Crystal  System  Functional  Remark  on-site IFC along the stiffest principal axis (rest of the lattice fixed) [eV/Å²]  Intermediate principal value of the onsite force-constant tensor Φii (all other atoms clamped) [eV/Å²]  Lowest eigenvalue of the single-atom Hessian (all other atoms frozen) [eV/Å²]
Si (silicon)  fluorine interstitial complexed with the fluorine interstitial (Fᵢ–Fᵢ), charge 0, C2h symmetry, atom: the other of the defect's two F, with 2 Si as neighbours  DFT-r2SCAN  further local modes may be missing  15.4  9.83  1.52